DFT results

Crystal  Symmetry  System  Functional  Remark  Result
CuBiOTe  P4/nmm  +1.5% uniaxial deformation along [100], cell otherwise fixed  HSEsol+SOC  -  ΔE vs. the undeformed cell 1.875 meV/atom; uniaxial tensile stress (negative in compression) 2.064 GPa
ordered MgHf0.5Zr0.5N2  P2/m  +3.6% isotropic strain within the (010) plane  PBEsol  -  ΔE vs. the undeformed cell 36.52 meV/atom; direction-averaged in-plane stress σip (positive for tension) 13.86 GPa
ordered Cs1.5Rb0.5LiP  Pm  +3% uniaxial deformation along [100], cell otherwise fixed  PBEsol  -  ΔE vs. the undeformed cell 2.020 meV/atom; uniaxial tensile stress (negative in compression) 0.626 GPa
cuprite Cu2O  -  [110]–[001] shear strain: +4.5%  SOGGA  -  ΔE vs. the undeformed cell 0.239 meV/atom; shearing stress 0.126 GPa
In3Ga2P4Sb  R3m  +1.6% biaxial strain in the (0001) plane, other dimensions held  GFN1-xTB (tight binding)  -  ΔE vs. the undeformed cell 5.479 meV/atom; direction-averaged in-plane stress σip (positive for tension) 2.049 GPa
In2Al2NP3  Pmm2  -3% uniaxial strain along [010]  r2SCAN  -  ΔE vs. the undeformed cell 8.237 meV/atom; uniaxial tensile stress (negative in compression) -4.470 GPa
RbY2InS4  P-6m2  +1% biaxial strain in the (11-20) plane  r2SCAN  -  ΔE vs. the undeformed cell 1.529 meV/atom; direction-averaged in-plane stress σip (positive for tension) 0.914 GPa
AlB2N2P  I-4m2  -3% uniaxial strain along [110]  PBEsol  -  ΔE vs. the undeformed cell 7.676 meV/atom; uniaxial tensile stress (negative in compression) -8.583 GPa
BeZnGe2As4  I-4  +1% uniaxial deformation along [110], cell otherwise fixed  PBEsol  -  ΔE vs. the undeformed cell 0.902 meV/atom; uniaxial tensile stress (negative in compression) 1.367 GPa
Si2CN4  Aea2  +1% isotropic strain within the (001) plane  r²SCAN+D4  -  ΔE vs. the undeformed cell 3.377 meV/atom; direction-averaged in-plane stress σip (positive for tension) 4.163 GPa
wurtzite GaP  P63mc  +0.8% uniaxial strain along [11-20]  PBEsol  -  ΔE vs. the undeformed cell 0.461 meV/atom; uniaxial tensile stress (negative in compression) 1.101 GPa
AgF2H  P63/mmc  [1-100]–[0001] shear strain: +3%  MACE-MPA-0 (machine-learned potential)  -  ΔE vs. the undeformed cell -0.039 meV/atom; shearing stress -0.030 GPa
pyrite-type PbO2  -  [110]–[001] shear strain: +3%  r²SCAN+rVV10+SOC  -  ΔE vs. the undeformed cell 2.736 meV/atom; shearing stress 2.298 GPa
BeTe  F-43m  under biaxial strain of +2.4% in the (110) plane, other dimensions fixed  r²SCAN+D3(BJ)  -  ΔE vs. the undeformed cell 10.87 meV/atom; direction-averaged in-plane stress σip (positive for tension) 3.422 GPa
rock-salt CdSe  -  +1% isotropic strain within the (001) plane  PET-MAD-S 1.6 (machine-learned potential)  -  ΔE vs. the undeformed cell 1.641 meV/atom; direction-averaged in-plane stress σip (positive for tension) 1.124 GPa
In2Si2S3O3  P1  +2% uniaxial deformation along [001], cell otherwise fixed  PBEsol  -  ΔE vs. the undeformed cell 2.355 meV/atom; uniaxial tensile stress (negative in compression) 2.179 GPa
NbP2  C2/m  ε_[010] = +3.6%, uniaxial  MS0  -  ΔE vs. the undeformed cell 14.45 meV/atom; uniaxial tensile stress (negative in compression) 7.860 GPa
Al4P2AsSb  Amm2  -0.75% biaxial strain in the (001) plane  N12  -  ΔE vs. the undeformed cell 1.334 meV/atom; direction-averaged in-plane stress σip (positive for tension) -0.922 GPa
ordered Cd0.5Zn0.5Se  P-4m2  -1% isotropic strain within the (001) plane  PBEsol  -  ΔE vs. the undeformed cell 1.084 meV/atom; direction-averaged in-plane stress σip (positive for tension) -0.596 GPa
Zr2Fe2Al  Immm  +3% uniaxial strain along [100], other dimensions held  SevenNet-l3i5 (machine-learned potential)  -  ΔE vs. the undeformed cell 7.388 meV/atom; uniaxial tensile stress (negative in compression) 4.843 GPa
Li2O  Fm-3m  +1.6% uniaxial strain along [110]  PET-OMAD-S (machine-learned potential)  -  ΔE vs. the undeformed cell 0.912 meV/atom; uniaxial tensile stress (negative in compression) 2.276 GPa
epsilon-Au3In  -  +0.75% isotropic strain within the (001) plane  PBEsol  doubtful  ΔE vs. the undeformed cell 1.010 meV/atom
rock-salt PbTe  -  ε_[111] = +2.4%, uniaxial  PBEsol  -  ΔE vs. the undeformed cell 2.424 meV/atom; uniaxial tensile stress (negative in compression) 0.987 GPa
BC8 Si  -  -0.5% isotropic strain within the (111) plane  HSE06  -  ΔE vs. the undeformed cell 0.660 meV/atom; direction-averaged in-plane stress σip (positive for tension) -1.108 GPa
ordered In0.25Al0.75Sb0.5P0.5  P3m1  +1.5% uniaxial deformation along [1-100], cell otherwise fixed  PET-MAD-S 1.6 (machine-learned potential)  -  ΔE vs. the undeformed cell 1.824 meV/atom; uniaxial tensile stress (negative in compression) 1.498 GPa
ordered ZnS0.4Se0.2Te0.4  Cm  +1% isotropic strain within the (001) plane  r2SCAN  -  ΔE vs. the undeformed cell 1.436 meV/atom; direction-averaged in-plane stress σip (positive for tension) 0.967 GPa
Nb6Cr  C2/m  -0.5% uniaxial strain along [100]  GFN1-xTB (tight binding)  -  ΔE vs. the undeformed cell 0.139 meV/atom; uniaxial tensile stress (negative in compression) -0.472 GPa
zinc-blende Si0.5Ge0.5  -  +0.5% isotropic strain within the (111) plane  GFN1-xTB (tight binding)  -  ΔE vs. the undeformed cell 0.533 meV/atom; direction-averaged in-plane stress σip (positive for tension) 0.765 GPa
orthorhombic perovskite LaGaO3  -  [001]–[010] shear strain: +1.5%  PBEsol  -  ΔE vs. the undeformed cell 0.778 meV/atom; shearing stress 1.415 GPa
PNO  Cc  +3% isotropic strain within the (001) plane  r2SCAN  -  ΔE vs. the undeformed cell 4.941 meV/atom; direction-averaged in-plane stress σip (positive for tension) 2.496 GPa
Sr2TaNbO7  Cm  -3% biaxial strain in the (001) plane  r2SCAN  -  ΔE vs. the undeformed cell 9.322 meV/atom; direction-averaged in-plane stress σip (positive for tension) -2.895 GPa
2H-SiC  P63mc  +2.4% uniaxial deformation along [1-100], cell otherwise fixed  PBEsol  -  ΔE vs. the undeformed cell 8.844 meV/atom; uniaxial tensile stress (negative in compression) 11.54 GPa